crystal, symmetry, system, functional, remark, result
hcp gold, P63/mmc, +1% uniaxial strain along [11-20], SevenNet-0 (machine-learned potential), without LO-TO splitting, top zone-centre optical mode 111 cm⁻¹
Pb3Si4Ge7, R3m, -, PBEsol, -, DOS within ~0.4 eV of EF 0.197 states/eV per atom; G_VRH 29.06 GPa; aggregate Young's modulus Y (VRH) 74.41 GPa; elastic tensor component C11 97.66 GPa; elastic tensor component C12 37.34 GPa; elastic tensor component C13 32.17 GPa
Cl1 Cs2 F1, R-3m, -, LDA, -, theoretical band-gap energy 5.16 eV
Cu1 Nb2 Ru1, P4/mmm, -, HSE06, -, theoretical band-gap energy 0.00 eV
Pd1 Si1 Ti1, P-62m, -, r2SCAN, -, density 6.842 g cm⁻³; average nearest-neighbor distance 2.507 Å; lattice constant a 6.411 Å; lattice constant c 3.731 Å; avg. NN distance at the Pd site (12 neighbors) 2.756 Å
Pb3Ge5, Amm2, -, HSE06, -, ΔEf 0.25 eV per atom
ZnLi3, Pm-3m, on the lattice of ZnAg3, PBEsol, without LO-TO splitting, top zone-centre optical mode 412 cm⁻¹
Al1 In3 N1 P1 Sb2, Pm, -, r2SCAN, -, mean separation ⟨d⟩ between phosphorus and its 4 closest neighbors 2.498 Å; mean separation ⟨d⟩ between nitrogen and its 4 closest neighbors 2.187 Å
Ag6 Au2 Cd1 Zn3, C2/m, -, LDA, -, V/N 15.7 Å^3/atom
Ag2 Si1 Sn1, P4/mmm, -, SCAN+rVV10, -, V/N 18.7 Å^3/atom
Br4 Cl2 In1 Li1 Na2, P1, -, vdW-DF-cx, doubtful: it includes the strain energy of another functional's geometry, Na2LiInBr6–Na2LiInCl6 mixing energy (R3 endmembers as reference) 0.295 meV atom⁻¹
K5LiO2Po, P4/mmm, -, PBEsol, -, bulk modulus 21 GPa